First-principles data

MoSi2 (I4/mmm), F migration by the interstitial mechanism, at the highest saddle for diffusion within the (001) plane, F next to 2 Si and 1 Mo by r²SCAN (remark: rough, from a coarse k-mesh) -> relaxation volume 13.9 Å3
alpha-Al2O3 (R-3c), Hf on Al's site next to Hf on Al's site, in its lowest form at each charge by HSE06 (remark: not checked against measurements) -> trace of the relaxation volume tensor for q = +1, E_F at the VBM 21.2 Å3, relaxation volume in charge state +1 with the Fermi level at the conduction band minimum 29.4 Å3
4H-SiC (P6_3mc, #186), B_Si-Sc_Si, in its lowest form at each charge by r²SCAN (remark: not checked against measurements) -> relaxation volume in charge state 0 0.0 Å3, slope of the defect formation energy versus biaxial strain in the (001) plane (tensile positive) for charge state 0 15 meV/%, dE_f/dε for uniaxial stress ∥ [100] (ε > 0 in tension, q = 0, min. over orientations) -100 meV/%, strain derivative of the defect formation energy for uniaxial stress along [100] (tensile strain positive), charge state 0, maximum over defect orientations 126 meV/%
β-Ga2O3, Be_Ga-S_O, in its lowest form at each charge by HSE06 (remark: not checked against measurements) -> trace of the relaxation volume tensor for q = -1, E_F at the VBM 2.7 Å3, relaxation volume in charge state -1 with the Fermi level at the conduction band minimum -4.7 Å3, linear strain dependence of the formation energy under in-plane biaxial tension on (001), defect charge -1, Fermi level pinned at the valence band edge 62 meV/%, strain coefficient of the formation energy for uniaxial stress along [100], tension positive, charge state q = -1, E_F = VBM 34 meV/%
diamond-cubic Ge, Sb_Ge-V_Ge, in its lowest form at each charge by HSE06 -> relaxation volume in charge state 0 -9.4 Å3, (dE_f/dε_∥)_min over orientations, (001) biaxial strain, tension positive, q = 0 13 meV/%, biaxial strain coefficient of the defect formation energy ((001) plane, tensile positive), highest value over all orientations, charge state 0 140 meV/%, dE_f/dε for uniaxial stress ∥ [110] (ε > 0 in tension, q = 0, min. over orientations) -11 meV/%, strain derivative of the defect formation energy for uniaxial stress along [110] (tensile strain positive), charge state 0, maximum over defect orientations 136 meV/%
ZB InP, Mn_In, in its lowest form at each charge by DD-r²SCAN -> relaxation volume in charge state 0 -8.2 Å3, (dE_f/dε_∥)_min over orientations, (001) biaxial strain, tension positive, q = 0 19 meV/%, biaxial strain coefficient of the defect formation energy ((001) plane, tensile positive), highest value over all orientations, charge state 0 61 meV/%, dE_f/dε for uniaxial stress ∥ [110] (ε > 0 in tension, q = 0, min. over orientations) 9 meV/%, strain derivative of the defect formation energy for uniaxial stress along [110] (tensile strain positive), charge state 0, maximum over defect orientations 30 meV/%
HfZrO4 (Pc), Mg on Hf's site next to Ti on Hf's site, an ordered alloy, in its lowest form at each charge by r²SCAN (remark: the pair may not be bound; not checked against measurements) -> trace of the relaxation volume tensor for q = -3, E_F at the VBM 2.9 Å3, relaxation volume in charge state -3 with the Fermi level at the conduction band minimum -3.3 Å3
zinc-blende GaAs (F-43m), Mg on Ga's site next to Si on Ga's site, in its lowest form at each charge by DD-r²SCAN -> relaxation volume in charge state 0 3.8 Å3, (dE_f/dε_∥)_min over orientations, (001) biaxial strain, tension positive, q = 0 -28 meV/%, biaxial strain coefficient of the defect formation energy ((001) plane, tensile positive), highest value over all orientations, charge state 0 -17 meV/%, dE_f/dε for uniaxial stress ∥ [110] (ε > 0 in tension, q = 0, min. over orientations) -15 meV/%, strain derivative of the defect formation energy for uniaxial stress along [110] (tensile strain positive), charge state 0, maximum over defect orientations -7 meV/%
rutile SnO2 (P42/mnm), Cr on Sn's site, in its lowest form at each charge by DD-r²SCAN (remark: not checked against measurements) -> trace of the relaxation volume tensor for q = -1, E_F at the VBM -3.5 Å3, relaxation volume in charge state -1 with the Fermi level at the conduction band minimum -12.1 Å3
β-Si3N4, C_Si-Mg_Si, in its lowest form at each charge by r²SCAN (remark: not checked against measurements) -> trace of the relaxation volume tensor for q = -1, E_F at the VBM 4.9 Å3, relaxation volume in charge state -1 with the Fermi level at the conduction band minimum 2.6 Å3
bromellite (BeO), F_O-Li_Be, in its lowest form at each charge by HSEsol (remark: not checked against measurements) -> relaxation volume in charge state 0 4.9 Å3, slope of the defect formation energy versus biaxial strain in the (001) plane (tensile positive) for charge state 0 -125 meV/%, dE_f/dε for uniaxial stress ∥ [100] (ε > 0 in tension, q = 0, min. over orientations) -52 meV/%, strain derivative of the defect formation energy for uniaxial stress along [100] (tensile strain positive), charge state 0, maximum over defect orientations -44 meV/%
Ti5Si3 (P6_3/mcm, #193), C_i-V_Ti, vacancy on the 6g Ti site by r²SCAN (remark: probably only metastable against splitting into two defects) -> Ω_rel (supercell size: 192 sites) 0.3 Å3, shortest defect–Ti distance 2.11 angstrom, separation between the C defect and the vacancy center 2.37 angstrom
monoclinic ZrO2 (P21/c), Ta on Zr's site next to a vacancy of O, in its lowest form at each charge by HSE06 (remark: not checked against measurements) -> relaxation volume in charge state 0 -4.4 Å3
monoclinic HfO2, Ti_Hf-Y_Hf, in its lowest form at each charge by HSE06 (remark: the pair may not be bound; not checked against measurements) -> trace of the relaxation volume tensor for q = -3, E_F at the VBM 11.6 Å3, relaxation volume in charge state -3 with the Fermi level at the conduction band minimum 11.4 Å3
IrSi (Pnma, #62), P_i, another low site, P takes a site of Si and pushes that atom out, P next to 6 Ir and 2 Si, host Si displaced off the lattice sites, 0.14 Å from the nearest ideal Si site by r²SCAN (remark: rough, from a coarse k-mesh) -> relaxation volume 14.7 Å3
zinc-blende CdTe (F-43m), W on Cd's site, in its lowest form at each charge by r²SCAN (remark: not checked against measurements) -> trace of the relaxation volume tensor for q = +1, E_F at the VBM -3.1 Å3, relaxation volume in charge state +1 with the Fermi level at the conduction band minimum 9.7 Å3, linear strain dependence of the formation energy under in-plane biaxial tension on (001), defect charge +1, Fermi level pinned at the valence band edge 5 meV/%, minimum ∂E_form/∂ε over orientations, uniaxial tension along [110] with lateral relaxation, charge state +1, Fermi level at E_v -8 meV/%, upper limit over orientations of the formation energy vs. tensile strain slope, uniaxial stress along [110], charge +1, Fermi energy at the valence band edge 13 meV/%
alpha-quartz SiO2 (P3_221, #154), Al_Si-F_i, in its lowest form at each charge by r²SCAN (remark: not checked against measurements) -> trace of the relaxation volume tensor for q = -1, E_F at the VBM 34.0 Å3, relaxation volume in charge state -1 with the Fermi level at the conduction band minimum 19.1 Å3
diamond cubic Si (Fd-3m), Se on Si's site next to interstitial O, in its lowest form at each charge by r²SCAN -> relaxation volume in charge state 0 15.0 Å3, (dE_f/dε_∥)_min over orientations, (001) biaxial strain, tension positive, q = 0 -134 meV/%, biaxial strain coefficient of the defect formation energy ((001) plane, tensile positive), highest value over all orientations, charge state 0 -75 meV/%, dE_f/dε for uniaxial stress ∥ [110] (ε > 0 in tension, q = 0, min. over orientations) -101 meV/%, strain derivative of the defect formation energy for uniaxial stress along [110] (tensile strain positive), charge state 0, maximum over defect orientations -19 meV/%
3C-GaP, Br_i, in the lowest form on its migration path by PBEsol (remark: not checked against measurements) -> trace of the relaxation volume tensor for q = +1, E_F at the VBM 27.1 Å3, relaxation volume in charge state +1 with the Fermi level at the conduction band minimum 23.7 Å3
wurtzite GaN (P6_3mc, #186), Be_Ga-F_i, in its lowest form at each charge by HSE06 (remark: not checked against measurements) -> trace of the relaxation volume tensor for q = -1, E_F at the VBM 4.4 Å3, relaxation volume in charge state -1 with the Fermi level at the conduction band minimum -1.7 Å3, linear strain dependence of the formation energy under in-plane biaxial tension on (001), defect charge -1, Fermi level pinned at the valence band edge 122 meV/%, minimum ∂E_form/∂ε over orientations, uniaxial tension along [100] with lateral relaxation, charge state -1, Fermi level at E_v 30 meV/%, upper limit over orientations of the formation energy vs. tensile strain slope, uniaxial stress along [100], charge -1, Fermi energy at the valence band edge 47 meV/%
cubic BAs, Si_As-V_B, in its lowest form at each charge by HSE06 (remark: not checked against measurements) -> relaxation volume in charge state 0 -1.9 Å3, slope of the defect formation energy versus biaxial strain in the (001) plane (tensile positive) for charge state 0 26 meV/%, dE_f/dε for uniaxial stress ∥ [110] (ε > 0 in tension, q = 0, min. over orientations) -5 meV/%, strain derivative of the defect formation energy for uniaxial stress along [110] (tensile strain positive), charge state 0, maximum over defect orientations 30 meV/%
sinoite (Si2N2O), Au_i, in the lowest form on its migration path by HSE06 (remark: not checked against measurements) -> trace of the relaxation volume tensor for q = +1, E_F at the VBM 1.3 Å3, relaxation volume in charge state +1 with the Fermi level at the conduction band minimum 10.6 Å3
rhombohedral LaAlO3, Ni_Al, in its lowest form at each charge by DD-r²SCAN (remark: rough, as the host's stress is far from linear; not checked against measurements) -> trace of the relaxation volume tensor for q = -1, E_F at the VBM 7.4 Å3, relaxation volume in charge state -1 with the Fermi level at the conduction band minimum 8.7 Å3
TaB2 (P6/mmm, #191), bound F–vacancy pair, with the vacancy on the Ta site,, F next to 1 B, host B displaced off the lattice sites by r²SCAN (remark: the real crystal is probably full of vacancies, unlike this ideal one; rough, from a coarse k-mesh) -> relaxation volume 0.0 Å3